compound & system & method & remark & result \\
\hline
the reaction H2* → 2 H* on Ru(0001) precovered with 6.9 CH3 per nm² & 1.02 nm² cell & optB88-vdW//rev-vdW-DF2 & the same calculation in rev-vdW-DF2 missed its lab check on clean surfaces' barriers & forward activation barrier from the adsorbed reactant 0.03 eV; activation barrier for the back reaction starting from separately adsorbed products 0.29 eV; saddle-point energy with respect to the gaseous reactant -0.34 eV; transition-state destabilisation relative to the clean surface, both energies referenced to the gas (positive = less stable) 0.05 eV \\
the reaction cyclo[CH2CH2CH2CH2CH]* → cyclo[CH2CH2CH2CHCH]* + H* on Cu(111) & - & rev-vdW-DF2 & this method missed its lab check & forward activation barrier from the adsorbed reactant 0.55 eV \\
elementary step (CH3)2NNH2(ad) → CH3N(CH2)NH2(ad) + H(ad) on acac-modified Ir(111) (ligand density 3.1 nm⁻²) & 1.61 nm² cell, acac: acetylacetonate & r²SCAN+rVV10//rev-vdW-DF2 & the same calculation in rev-vdW-DF2 missed its lab check on clean surfaces' barriers; the layer has a lower arrangement that the search missed; the layer rearranges into a higher form than its reference, and a lower one may exist; the search may have missed a lower arrangement of the layer & forward activation barrier from the adsorbed reactant 0.75 eV; saddle-point energy with respect to the gaseous reactant 0.23 eV \\
reaction AlH(CH3)2* → AlH(CH3)* + CH3* on Al-terminated RuAl(100) whose surface already holds 1.9 PF3 per nm² & 1.07 nm² cell & r²SCAN+rVV10//rev-vdW-DF2 & the same calculation in rev-vdW-DF2 missed its lab check on clean surfaces' barriers; it may split as it lands & forward activation barrier from the adsorbed reactant 0.91 eV \\
the reaction CHCHCHC* → CCHCHC* + H* on Rh(100) & - & RPBE//rev-vdW-DF2 & - & forward activation barrier from the adsorbed reactant 0.38 eV \\
AlH(CH3)2* dissociating into Al(CH3)2* and H* on Al/Ni-terminated NiAl (110) precovered with 2.4 1-dimethylamino-2-propoxide per square nanometre & 1.64 nm² cell, dmap: 1-dimethylamino-2-propoxide & r²SCAN+rVV10//rev-vdW-DF2 & the same calculation in rev-vdW-DF2 missed its lab check on clean surfaces' barriers; the layer rearranges into a higher form than its reference, and a lower one may exist; an adsorbed state may be short-lived; the layer has a lower arrangement that the search missed; only an estimate, as no saddle converged; the top lies below the separated reactants or products & forward activation barrier from the adsorbed reactant -0.08 eV \\
the reaction Mo((CH3)3CN)2(N(CH3)2)* → Mo((CH3)3CN)2* + N(CH3)2* on Mo/Si-terminated tetragonal MoSi2(110) & - & r²SCAN+rVV10//rev-vdW-DF2 & the same calculation in rev-vdW-DF2 missed its lab check & forward activation barrier from the adsorbed reactant 0.54 eV \\
PF* → F* + P* on Al-terminated Ni2Al3(10-11) & - & RPBE//rev-vdW-DF2 & - & forward activation barrier from the adsorbed reactant 0.46 eV \\
transfer of H from adsorbed Mo(N(CH3)2)4 to the surface, giving Mo(CH3NCH2)(N(CH3)2)3* and H*, on Mo(110) carrying 5.7 CH3 per nm² & 1.75 nm² cell & RPBE//rev-vdW-DF2 & the reactant is unbound in this method, so this means little & forward activation barrier from the adsorbed reactant 0.40 eV \\
Al(C2H5)Cl2(ads) → Al(C2H5)Cl(ads) + Cl(ads) on Al-terminated D023-ZrAl3(110) & - & rev-vdW-DF2 & this method missed its lab check & forward activation barrier from the adsorbed reactant 0.12 eV; saddle-point energy with respect to the gaseous reactant -1.89 eV \\
Si3H8* dissociation to SiH3SiHSiH3* + H* over Si-precovered, Si-terminated NiSi2(111) (15.6 adatoms/nm²) & 1.15 nm² cell & RPBE//rev-vdW-DF2 & the reactant is unbound in this method, so this means little & forward activation barrier from the adsorbed reactant 0.76 eV \\
elementary step Si2Cl6* → SiCl2SiCl3* + Cl* on the Si termination of Mo3Si(110) at 5.2 nm⁻² I precoverage & 1.35 nm² cell & RPBE//rev-vdW-DF2 & a lower path may have been missed; only an estimate, as no saddle converged; the reactant is unbound in this method, so this means little & forward activation barrier from the adsorbed reactant 1.79 eV \\